DFT results

## In$_{6}$Ga$_{6}$As$_{11}$P (Amm2, no. 38)
DFT-PBEsol results
highest Γ-point phonon frequency of the simulation cell: 342.9 cm^-1
excess enthalpy over a mechanical mixture of Cmmm InGaP$_{2}$ and Cmmm InGaAs$_{2}$: 1.467 meV/atom

## Ca$_{2}$MgNi$_{2}$O$_{6}$ (Amm2, no. 38)
SevenNet-l3i5 (machine-learned potential) results
highest Γ-point phonon frequency of the simulation cell: 598.0 cm^-1

## Sn$_{2}$CdPb$_{2}$SeTe$_{4}$ (Amm2, no. 38)
PET-OMAD-S (machine-learned potential) results
highest Γ-point phonon frequency of the simulation cell: 145.3 cm^-1

## Hg$_{2}$MgZnSe$_{4}$ (I$\bar{4}$, no. 82)
WC results
highest Γ-point phonon frequency of the simulation cell: 297.9 cm^-1

## KLiNb$_{2}$O$_{6}$ (R3, no. 146)
SevenNet-0+D3(BJ) (machine-learned potential) results
highest Γ-point phonon frequency of the simulation cell: 884.5 cm^-1

## K$_{3}$RbCd$_{2}$Cl$_{4}$Br$_{4}$ (Amm2, no. 38)
PET-OMAD-S+D3(BJ) (machine-learned potential) results
highest Γ-point phonon frequency of the simulation cell: 295.6 cm^-1

## Ba$_{2}$CuAg$_{3}$O$_{4}$ (C2/m, no. 12)
MACE-MPA-0 (machine-learned potential) results
highest Γ-point phonon frequency of the simulation cell: 559.3 cm^-1
excess enthalpy over a mechanical mixture of I41/amd BaCu$_{2}$O$_{2}$ and I41/amd BaAg$_{2}$O$_{2}$: -2.637 meV/atom

## RbTl$_{3}$Ta$_{2}$S$_{2}$Br$_{10}$ (Pmm2, no. 25)
PET-MAD-S 1.6 (machine-learned potential) results
highest Γ-point phonon frequency of the simulation cell: 475.7 cm^-1

## Pb$_{2}$ScBiO$_{6}$ (R$\bar{3}$, no. 148)
SevenNet-l3i5+D3(BJ) (machine-learned potential) results
highest Γ-point phonon frequency of the simulation cell: 667.5 cm^-1

## NiAg7Al8 (Pm-3m)
EAM (force field) results
highest Γ-point phonon frequency of the simulation cell: 245.1 cm^-1

## KNa7O4 (P3m1)
DFT-PBEsol results
highest Γ-point phonon frequency of the simulation cell: 396.6 cm^-1
excess enthalpy over a mechanical mixture of P$\bar{3}$m1 Na$_{2}$O and P$\bar{3}$m1 K$_{2}$O: -2.345 meV/atom

## SrCaTi2F12 (R-3m)
DFT-PBEsol results
highest Γ-point phonon frequency of the simulation cell: 627.1 cm^-1